{"formula": "Al1 W3", "sg": "Immm, no. 71", "xc": "LAK", "density of states within about 0.2 eV of the Fermi level [states/eV per atom]": 0.576, "mean Fermi velocity [10⁵ m/s]": 4.410}
{"formula": "B3 In1 P2 Sb2", "sg": "Cmm2, no. 35", "xc": "PBEsol", "formation energy [eV/atom]": 0.33}
{"formula": "R-Nb2O5", "case": "(010) in-plane biaxial strain of +1%", "xc": "MACE-MPA-0+D3(BJ) (machine-learned potential)", "energy relative to the unstrained cell [meV/atom]": 2.013, "mean in-plane stress, positive in tension [GPa]": 2.187}
{"formula": "O4 Si1 W1", "sg": "Pmm2, no. 25", "case": "Pmm2 ordered phase, 40% dissimilar pairs", "xc": "PBEsol", "volume [Å³/atom]": 9.8}
{"formula": "Hf3In2", "sg": "R-3m", "case": "at 2 GPa", "xc": "MVS", "density of states within about 0.2 eV of the Fermi level [states/eV per atom]": 0.747}
{"formula": "AgCdSbS4", "sg": "I-4", "xc": "r²SCAN+D3(BJ)", "theoretical smallest direct gap [eV]": 1.554}
{"formula": "Rb2Al2Se3S", "sg": "P1", "case": "at 3 GPa", "xc": "HSE06", "theoretical smallest direct gap [eV]": 4.128}
{"formula": "C16H10ZnN4S4", "sg": "C2, no. 5", "case": "(010) biaxial strain, ε_∥ = +2%, ε_⊥ = 0", "xc": "MACE-MPA-0+D3(BJ) (machine-learned potential)", "energy relative to the unstrained cell [meV/atom]": 1.163, "mean in-plane stress, positive in tension [GPa]": 0.667}